Computed values

Within PBE, TiSiO4 (Fmmm) is found to have a ρ of 1.804 g/cm³, an average nearest-neighbor distance of 1.688 angstrom, a unit cell dimension a of 5.489 angstrom, a unit-cell edge length b of 13.22 angstrom, a unit cell dimension c of 14.20 angstrom and an average distance from the Ti site to its 4 nearest neighbors of 1.808 angstrom.